First-principles data

hybrid DFT (HSE06) run on tetragonal NaCd2GaO4 in I-42m, No. 121 finished: calculated min. direct gap = 2.485 eV, hole conductivity effective mass (directional harmonic mean) = 0.872 m_e
r²SCAN0 run on CaIn2PbCl6 in R3 finished: calculated min. direct gap = 5.367 eV
SCAN run on monoclinic ordered MoS0.25Se0.75Te in Cm, No. 8 finished: calculated min. direct gap = 1.112 eV
GW (G0W0@r²SCAN) run on monoclinic SbAlBr6 in C2/m, No. 12 finished: calculated min. direct gap = 4.873 eV
rVV10 run on triclinic C16H4I4N4 in P-1, No. 2 finished: calculated min. direct gap = 1.296 eV
TASK run on tetragonal ordered ZnGe0.5Si0.5N2 in I-4, No. 82 finished: calculated min. direct gap = 3.650 eV
rev-vdW-DF2 run on hexagonal AlBN2 in P-6m2, No. 187 finished: calculated min. direct gap = 1.847 eV
GW (G0W0@HSE06) run on orthorhombic germane in P212121, No. 19 finished: calculated min. direct gap = 9.453 eV, median energy of optical transitions = 12.09 eV
PBEsol+D3(BJ)-ATM run on monoclinic potassium cyanide in Cc, No. 9, at 2 GPa finished: calculated min. direct gap = 4.674 eV
M06-SX run on BaAg2GeSe4 in I-42m, on the lattice of BaAg2SiSe4 finished: calculated min. direct gap = 1.590 eV [expt.: unstrained BaAg2GeSe4 (orthorhombic, I222): band gap = 1.57 eV]
DFT (r2SCAN) run on Pb4SSeTe2 in P4/mmm finished: calculated min. direct gap = 0.356 eV
hybrid DFT (HSE06) run on triclinic Al5GaN5As in P1, No. 1, +1.2% biaxial strain in the (001) plane finished: calculated min. direct gap = 1.873 eV, hole conductivity effective mass (directional harmonic mean) = 0.716 m_e, elastic strain energy = 3.210 meV per atom, average in-plane stress (tensile positive) = 3.495 GPa